HfPdZnZr [P4mm]
functional: r2SCAN
occupation n_5d per Hf atom: 3.2
barycentre of the filled part of the Hf 5d band referenced to the Fermi energy: -2.55 eV
occupation n_4d per Zr atom: 3.2
barycentre of the filled part of the Zr 4d band referenced to the Fermi energy: -1.90 eV
occupation n_4d per Pd atom: 9.2
barycentre of the filled part of the Pd 4d band referenced to the Fermi energy: -4.02 eV

Sc3Te2Se [C2/m]
functional: r2SCAN
occupation n_4p per Se atom: 4.7
barycentre of the filled part of the Se 4p band referenced to the Fermi energy: -5.45 eV

CrF6LiSn [P312]
functional: r²SCAN+U
occupation n_2p per F atom: 5.6
occupied F 2p band centre relative to the VBM: -4.42 eV

B6NbTi2V2 [Cmmm]
functional: r2SCAN
occupation n_3d per Ti atom: 2.9
barycentre of the filled part of the Ti 3d band referenced to the Fermi energy: -2.27 eV
occupation n_4d per Nb atom: 4.1
barycentre of the filled part of the Nb 4d band referenced to the Fermi energy: -4.15 eV
occupation n_3d per V atom: 3.9
barycentre of the filled part of the V 3d band referenced to the Fermi energy: -1.96 eV

CeCoCr2O8 [Cm]
functional: r²SCAN+U
occupation n_3d per Cr atom: 3.9
occupied Cr 3d band centre relative to the VBM: -5.68 eV
occupation n_2p per O atom: 4.7
occupied O 2p band centre relative to the VBM: -4.58 eV

PdCm4O7 [P-1]
functional: r2SCAN
occupation n_4d per Pd atom: 8.6
occupied Pd 4d band centre relative to the VBM: -2.85 eV
occupation number n_6d per Cm atom: 1.2
occupied Cm 6d band center relative to the VBM: -3.36 eV
occupation number n_5f per Cm atom: 7.1
occupied Cm 5f band center relative to the VBM: -1.20 eV

Co3ErSi2 [Imma]
functional: r2SCAN
occupation n_5d per Er atom: 2.3
barycentre of the filled part of the Er 5d band referenced to the Fermi energy: -2.74 eV
occupation n_3d per Co atom: 8.0
barycentre of the filled part of the Co 3d band referenced to the Fermi energy: -1.80 eV
occupation n_3p per Si atom: 2.9
barycentre of the filled part of the Si 3p band referenced to the Fermi energy: -4.22 eV

Au2Ba8Pd [C2/m]
functional: r2SCAN
occupation n_5p per Ba atom: 6.0
barycentre of the filled part of the Ba 5p band referenced to the Fermi energy: -14.62 eV
occupation n_4d per Pd atom: 9.7
barycentre of the filled part of the Pd 4d band referenced to the Fermi energy: -3.10 eV
occupation n_5d per Au atom: 9.8
barycentre of the filled part of the Au 5d band referenced to the Fermi energy: -4.74 eV

Ge4In2Sr3Zn2 [P-3m1]
functional: r2SCAN
occupation n_4s per Ge atom: 1.6
barycentre of the filled part of the Ge 4s band referenced to the Fermi energy: -8.56 eV
occupation n_4p per Ge atom: 3.8
barycentre of the filled part of the Ge 4p band referenced to the Fermi energy: -2.44 eV

Ag5Ba6Ge [Immm]
functional: r2SCAN
occupation n_4p per Ge atom: 4.1
barycentre of the filled part of the Ge 4p band referenced to the Fermi energy: -1.09 eV

Al7Ga4Pu3 [C2/m]
functional: r2SCAN
occupation n_6d per Pu atom: 2.7
barycentre of the filled part of the Pu 6d band referenced to the Fermi energy: -3.06 eV
occupation n_5f per Pu atom: 5.5
barycentre of the filled part of the Pu 5f band referenced to the Fermi energy: -0.92 eV
occupation n_4s per Ga atom: 0.9
barycentre of the filled part of the Ga 4s band referenced to the Fermi energy: -7.08 eV

HfIn2Ni2Pd2Zr [P-4m2]
functional: r2SCAN
occupation n_4d per Pd atom: 9.2
barycentre of the filled part of the Pd 4d band referenced to the Fermi energy: -3.84 eV
occupation n_5s per In atom: 1.1
barycentre of the filled part of the In 5s band referenced to the Fermi energy: -6.66 eV
occupation n_5p per In atom: 2.6
barycentre of the filled part of the In 5p band referenced to the Fermi energy: -3.20 eV